Computed values

When C3H4KN3O4 (space group C2/m, no. 12) is calculated with r2SCAN+rVV10, the effective mass m_n* for electrons 25° away from [101] is 2.1 m_e, the effective mass of electrons in the [10−1] direction is 13 m_e and the electron effective mass m_e* along the b direction is 16 m_e.